monoclinic HfO$_{2}$, W replacing Hf paired with an interstitial H atom, charge -1, spin 1, about C1 symmetry, nucleus: O with 2 Hf at 2.04 to 2.06 Å and 1 W at 2.18 Å, 2.18 Å from the atom with the most spin
functional: r2SCAN on HSE06 geometries
remark: the sign means little, as η is near 1
eQV_zz/h at the ¹⁷O nucleus: 1.52 MHz

cubic MgO (No. 225), N replacing O paired with an O monovacancy, charge 0, spin 1/2, about C2v symmetry, nucleus: O with 6 Mg at 2.08 to 2.14 Å, 2.08 Å from the atom with the most spin, mean of 2 alike
functional: r2SCAN on HSE06 geometries
eQV_zz/h at the ¹⁷O nucleus: -0.60 MHz
net spin within the atom's Voronoi cell: 0.020 electrons

β-Ga$_{2}$O$_{3}$, F replacing O paired with Li replacing Ga, charge +2, spin 3/2, on the Ga site with 4 O at a mean 1.84 Å and the O site with 4 Ga at a mean 2.01 Å, about Cs symmetry, nucleus: O with 1 Li at 1.88 Å and 2 Ga at 2.02 Å, with the most spin
functional: r2SCAN on HSE06 geometries
remark: the ground state is unsure
eQV_zz/h at the ¹⁷O nucleus: -13.7 MHz
net spin within the atom's Voronoi cell: 0.871 electrons

α-Al$_{2}$O$_{3}$ (No. 167), C replacing Al paired with La replacing Al, charge +2, spin 1/2, about C1 symmetry, nucleus: O with 3 Al at 1.79 to 1.98 Å, 2.08 Å from the atom with the most spin
functional: DD-PBE0 on HSE06 geometries
remark: the sign means little, as η is near 1
eQV_zz/h at the ¹⁷O nucleus: 7.18 MHz

tetragonal HfO$_{4}$Si (No. 141), Si-on-Hf antisite paired with an interstitial H atom, charge 0, spin 1/2, about C1 symmetry, nucleus: O with 1 Si at 1.61 Å and 1 Hf at 2.15 Å, 2.54 Å from the atom with the most spin
functional: DD-PBE0 on HSE06 geometries
remark: this charge is never the stable one; the sign means little, as η is near 1
eQV_zz/h at the ¹⁷O nucleus: -2.39 MHz

monoclinic O$_{2}$Zr (No. 14), N replacing O paired with an interstitial F atom, charge -1, spin 1/2, on the O site with 3 Zr at a mean 2.09 Å, about C1 symmetry, nucleus: O with 3 Zr at 2.05 to 2.11 Å, 2.45 Å from the atom with the most spin
functional: r2SCAN on HSE06 geometries
remark: this charge is never the stable one; the sign means little, as η is near 1
eQV_zz/h at the ¹⁷O nucleus: 0.55 MHz

HfO$_{4}$Zr (No. 7), Sr replacing Hf paired with W replacing Hf, polar orthorhombic phase, Hf and Zr in alternate (001) planes, charge -2, spin 1, about C1 symmetry, nucleus: O with 1 W at 2.07 Å, 1 Hf at 2.13 Å and 1 Zr at 2.15 Å, 2.07 Å from the atom with the most spin
functional: r2SCAN on HSE06 geometries
remark: the sign means little, as η is near 1
eQV_zz/h at the ¹⁷O nucleus: 2.54 MHz

wurtzite ZnO (P63mc), Os on Zn's site, charge +3, spin 1/2, about Cs symmetry, nucleus: O with 1 Os at 1.79 Å and 2 Zn at 2.16 Å, 1.79 Å from the atom with the most spin
functional: r2SCAN on HSE06 geometries
eQV_zz/h at the ¹⁷O nucleus: 4.22 MHz
net spin within the atom's Voronoi cell: 0.142 electrons

zircon-type O$_{4}$SiZr, P replacing Si paired with an interstitial H atom, charge -1, spin 1/2, about C1 symmetry, nucleus: O with 1 Si at 1.61 Å and 2 Zr at 2.19 to 2.20 Å, 2.2 Å from the atom with the most spin
functional: HSE
remark: this charge is never the stable one; the sign means little, as η is near 1
eQV_zz/h at the ¹⁷O nucleus: -2.84 MHz
EFG asymmetry (V$_{xx}$ − V$_{yy}$)/V$_{zz}$: 0.91

rutile GeO$_{2}$, Sc replacing Ge, charge 0, spin 1/2, about Cs symmetry, nucleus: O with 2 Ge at 1.95 to 1.97 Å and 1 Sc at 2.16 Å, with the most spin
functional: r2SCAN on HSE06 geometries
eQV_zz/h at the ¹⁷O nucleus: -4.00 MHz
net spin within the atom's Voronoi cell: 0.453 electrons

quartz (O$_{2}$Si) (No. 154), Hf replacing Si paired with S replacing O, charge -1, spin 1/2, about C1 symmetry, nucleus: O with 1 Si at 1.59 Å and 1 Hf at 1.94 Å, 1.94 Å from the atom with the most spin
functional: r2SCAN on HSE06 geometries
remark: this charge is never the stable one
eQV_zz/h at the ¹⁷O nucleus: -2.68 MHz
net spin within the atom's Voronoi cell: 0.016 electrons

tetragonal O$_{3}$SrTi, Co replacing Ti, charge +1, spin 1, about C1 symmetry, nucleus: O with 1 Co at 1.76 Å, 1 Ti at 2.25 Å and 4 Sr at 2.68 to 2.81 Å, 1.76 Å from the atom with the most spin
functional: r2SCAN on HSE06 geometries
remark: a lower, rearranged state exists; some of the distortion may be the host's own
eQV_zz/h at the ¹⁷O nucleus: -4.56 MHz
net spin within the atom's Voronoi cell: 0.320 electrons